According to DFT (LDA), Cd1 Hg1 Te2 (P4̄m2, #115) has a ΔHf of -0.25 eV/atom.
According to DFT-HSE06, In1 Lu1 O3 (R3̄c, #167) has a computed electronic band gap of 3.17 eV.
At the PET-OMat-S (machine-learned potential) level, O5 Ru1 W1 (I4mm, #107) (+2.25% [100]/[001] shear strain) shows a strain-induced change in total energy of 0.524 meV per atom and a shear stress τ of 0.384 GPa.
According to DFT (LDA), In1 N3 Y2 (P3̄m1, #164) (+2% strain applied along the [0001] axis) has an a-axis lattice constant of 3.366 Å, a c-axis length of 16.61 Å, a volumetric mass density of 6.823 g/cm³, a mean nearest-neighbor separation of 2.380 Å, a shortest Y nearest-neighbour distance of 2.367 Å and a maximum first-shell bond length around yttrium of 2.413 Å.
According to PW91, Ge6 Pd7 Ti4 (Im3̄m, #229) has a N(E) within ~0.4 eV of EF of 0.872 states/eV per atom.
At the MACE-MPA-0 (machine-learned potential) level, C3 N1 Zr4 (R3̄m, #166) shows a mean atomic volume of 12.9 Å³ per atom.
At the DFT-r2SCAN level, AgCu2Sb (F-43m) (at 6 GPa) shows an a-axis lattice constant of 6.315 Å, a volumetric mass density of 9.408 g/cm³ and a mean nearest-neighbor separation of 2.735 Å.
At the PET-OMat-S+D3(BJ) (machine-learned potential) level, Sc₂O₃ (scandium oxide) (R3m, #160) (+1% strain applied along the [11̄00] axis) shows a strain-induced change in total energy of 0.531 meV per atom and a tension-positive uniaxial stress of 1.363 GPa.